Calculated properties

harmonic transition-state theory on optB88-vdW//rev-vdW-DF2 run on the reaction SiCl2CH3* → SiClCH3* + Cl* on Si-terminated CoSi2(111) (remark: the same calculation in rev-vdW-DF2 missed its lab check on barriers) finished: decadic logarithm of the forward rate coefficient in s⁻¹ at 200 °C = 9.8, decadic logarithm of the forward rate coefficient in s⁻¹ at 300 °C = 10.2, decadic logarithm of the forward rate coefficient in s⁻¹ at 400 °C = 10.6, log10 of the reverse rate constant in s⁻¹ at 300 °C, per site at unit coverages = 11.1
harmonic transition-state theory on r²SCAN+rVV10//rev-vdW-DF2 run on *CH2CH2OH → *CHCH2OH + *H over Co(0001) (remark: the same calculation in rev-vdW-DF2 missed its lab check on barriers) finished: decadic logarithm of the forward rate coefficient in s⁻¹ at 200 °C = 8.2, decadic logarithm of the forward rate coefficient in s⁻¹ at 300 °C = 9.1, decadic logarithm of the forward rate coefficient in s⁻¹ at 400 °C = 9.7, log10 of the reverse rate constant in s⁻¹ at 300 °C, per site at unit coverages = 7.2
harmonic transition-state theory on rev-vdW-DF2 run on the reaction SiH2OCH(CH2N(CH3)2)(CH3)* → dmap* + SiH2* on Ni/Si-terminated NiSi(111), dmap: 1-dimethylamino-2-propoxide (remark: this method missed its lab check on barriers) finished: decadic logarithm of the forward rate coefficient in s⁻¹ at 200 °C = 11.5, decadic logarithm of the forward rate coefficient in s⁻¹ at 300 °C = 11.8, decadic logarithm of the forward rate coefficient in s⁻¹ at 400 °C = 11.9, log10 of the reverse rate constant in s⁻¹ at 300 °C, per site at unit coverages = 6.9
harmonic transition-state theory on r²SCAN+rVV10//rev-vdW-DF2 run on dissociation AlH2(acac)* → AlH2* + acac* on the Al/Sc-terminated Al3Sc(111) surface, acac: acetylacetonate (remark: the same calculation in rev-vdW-DF2 missed its lab check on barriers) finished: decadic logarithm of the forward rate coefficient in s⁻¹ at 200 °C = 9.8, decadic logarithm of the forward rate coefficient in s⁻¹ at 300 °C = 10.4, decadic logarithm of the forward rate coefficient in s⁻¹ at 400 °C = 10.8, log10 of the reverse rate constant in s⁻¹ at 300 °C, per site at unit coverages = 9.1, log10 of the reaction probability per gas-surface collision at 300 °C = 0.0
harmonic transition-state theory on rev-vdW-DF2 run on *AlHBr → *AlH + *Br over W(110) (remark: this method missed its lab check on barriers) finished: decadic logarithm of the forward rate coefficient in s⁻¹ at 200 °C = 9.6, decadic logarithm of the forward rate coefficient in s⁻¹ at 300 °C = 10.1, decadic logarithm of the forward rate coefficient in s⁻¹ at 400 °C = 10.4, log10 of the reverse rate constant in s⁻¹ at 300 °C, per site at unit coverages = 8.6
harmonic transition-state theory on RPBE//rev-vdW-DF2 run on reaction SiI2OH* → SiI2* + OH* on Ru/Si-terminated CsCl-type RuSi(110) finished: decadic logarithm of the forward rate coefficient in s⁻¹ at 200 °C = 0.7, decadic logarithm of the forward rate coefficient in s⁻¹ at 300 °C = 2.9, decadic logarithm of the forward rate coefficient in s⁻¹ at 400 °C = 4.3, log10 of the reverse rate constant in s⁻¹ at 300 °C, per site at unit coverages = 13.0
harmonic transition-state theory on RPBE//rev-vdW-DF2 run on formation of MoOCl3* and Cl* from MoOCl4* on the Mo/N-terminated β-Mo2N(001) slab (remark: it probably has a faster way to split) finished: decadic logarithm of the forward rate coefficient in s⁻¹ at 200 °C = 11.9, decadic logarithm of the forward rate coefficient in s⁻¹ at 300 °C = 12.1, decadic logarithm of the forward rate coefficient in s⁻¹ at 400 °C = 12.2, log10 of the reverse rate constant in s⁻¹ at 300 °C, per site at unit coverages = 5.1, log10 of the reaction probability per gas-surface collision at 300 °C = 0.0
harmonic transition-state theory on optB88-vdW//rev-vdW-DF2 run on the reaction Al(N(CH3)2)3Cl* → Al(N(CH3)2)3* + Cl* on Al/Rh-terminated RhAl(110) (remark: the same calculation in rev-vdW-DF2 missed its lab check on barriers) finished: decadic logarithm of the forward rate coefficient in s⁻¹ at 200 °C = 3.2, decadic logarithm of the forward rate coefficient in s⁻¹ at 300 °C = 5.1, decadic logarithm of the forward rate coefficient in s⁻¹ at 400 °C = 6.4, log10 of the reverse rate constant in s⁻¹ at 300 °C, per site at unit coverages = 1.1
harmonic transition-state theory on optB88-vdW//rev-vdW-DF2 run on cleavage of oxygen from surface-bound CF2C(O)CHC(CF3)O, with CF3CCHC(CF2)O and O both staying adsorbed, on θ-CuAl2(001) terminated by aluminum (remark: the same calculation in rev-vdW-DF2 missed its lab check on barriers; further bonds break past the saddle) finished: decadic logarithm of the forward rate coefficient in s⁻¹ at 200 °C = 11.0, decadic logarithm of the forward rate coefficient in s⁻¹ at 300 °C = 11.4, decadic logarithm of the forward rate coefficient in s⁻¹ at 400 °C = 11.7, log10 of the reverse rate constant in s⁻¹ at 300 °C, per site at unit coverages = -2.8
harmonic transition-state theory on optB88-vdW//rev-vdW-DF2 run on MoOCl4 + B → MoOCl3 + BCl reaction with all species adsorbed on Mo(321) (remark: the same calculation in rev-vdW-DF2 missed its lab check on barriers; a much lower path may exist; only an estimate, as no saddle converged; further bonds break past the saddle) finished: log10 of the forward rate coefficient in s⁻¹ per surface site at 200 °C, for unit coverages of the reactants = -5.0, log10 of the forward rate coefficient in s⁻¹ per surface site at 300 °C, for unit coverages of the reactants = -1.9, log10 of the forward rate coefficient in s⁻¹ per surface site at 400 °C, for unit coverages of the reactants = 0.2, log10 of the reverse rate constant in s⁻¹ at 300 °C, per site at unit coverages = -9.7
harmonic transition-state theory on optB88-vdW//rev-vdW-DF2 run on side-chain bond scission in cyclo[C(C(CH3)2)CHCHC(CH3)CHCH]* to form cyclo[C(C(CH2)(CH3))CHCHC(CH3)CHCH]* and H* on Ru(10-11) (remark: the same calculation in rev-vdW-DF2 missed its lab check on barriers) finished: decadic logarithm of the forward rate coefficient in s⁻¹ at 200 °C = 10.2, decadic logarithm of the forward rate coefficient in s⁻¹ at 300 °C = 10.6, decadic logarithm of the forward rate coefficient in s⁻¹ at 400 °C = 11.0, log10 of the reverse rate constant in s⁻¹ at 300 °C, per site at unit coverages = 5.4
harmonic transition-state theory on RPBE//rev-vdW-DF2 run on the reaction Al(CH3CH(CH2)CH3)2(iPr-amd)* → Al(CH3CH(CH2)CH3)(iPr-amd)* + CH3CH(CH2)CH3* on Al/Co-terminated CoAl(110), iPr-amd: N,N'-diisopropylacetamidinate (remark: further bonds break past the saddle; the reactant is unbound in this method, so this means little) finished: decadic logarithm of the forward rate coefficient in s⁻¹ at 200 °C = 12.7, decadic logarithm of the forward rate coefficient in s⁻¹ at 300 °C = 12.8, decadic logarithm of the forward rate coefficient in s⁻¹ at 400 °C = 12.8